Computed values

Q: What does r²SCAN give for Ge substituting for N in CdCN2 (R-3m) (12.5% Ge)?
A: The theoretical widest gap near the Fermi level is 1.101 eV and the theoretical gap between filled and empty levels is 0.000 eV.

Task: estimate the HSE result for Mg3Hf2TiN6 (C2/m).
Answer: theoretical widest gap near the Fermi level 1.756 eV and theoretical gap between filled and empty levels 1.756 eV